Calculated properties

At the DFT-HSE06 level, Ag2MgSnSe4 in I-4 shows a calculated direct band gap of 1.30 eV.
At the DFT-r2SCAN level, Mo2In8Ga in P4/mmm shows a total magnetic moment per atom of 0.01 μB per atom.
At the a photodiode's simulation (drift-diffusion from r²SCAN and HSE06, with an input set by hand) level, Y2GaSbO7 in Imma (wavelength: 248, thickness: 2000, diameter: 50, bias: 3, gap: HSE06, bands: semilocal, shift: -0.8) (remark: with an input set by hand) shows a photodiode cut-off frequency of 3.75 GHz, a quantum efficiency at a wavelength of 248 nm of 100 %, a bandwidth × quantum efficiency of 3.75 GHz and a photodiode saturation current density of 419.0 A/cm².
According to DFT-r2SCAN, W5B4C3 in P-6m2 has a TDDFT absorption depth at 30.4 nm of 18.9 nm, a TDDFT absorption depth at 58.4 nm of 5.3 nm, a TD-DFT reflectivity R at λ = 30.4 nm of 0.54 % and a TD-DFT reflectivity R at λ = 58.4 nm of 43.6 %.
At the DFT-r2SCAN level, BaPbTi2O6 in P3m1 shows a density ρ of 7.00 g/cm3, a signed distance to the hull of all other phases (positive above) of 11 meV per atom and an atomization energy per atom of 6.09 eV/atom.
At the r²SCAN+rVV10 level, Tl4CaTe3 in I4/mcm shows a mean atomic volume of 31.9 A^3/atom.
According to r²SCAN+rVV10, Si3C2 in R3m has a total magnetic moment per atom of 0.00 μB per atom.
According to r²SCAN+rVV10, a (1 0 1) slab of AgAlSnSe4 in I-4 has a surface energy of 0.56 J/m².